## rhombohedral ordered ZnS₀.₂Se₀.₆Te₀.₂ in R3m, no. 160
DFT-r2SCAN results
a: 4.034 angstrom
cell length c: 49.39 angstrom

## monoclinic As2 Bi1 Sc4 in P2₁/m, no. 11, neutral vacancy on the scandium sublattice (8-fold site), 28-site supercell
r²SCAN+D3(BJ) results
N(E) within ~0.4 eV of E_F: 0.608 states/eV per atom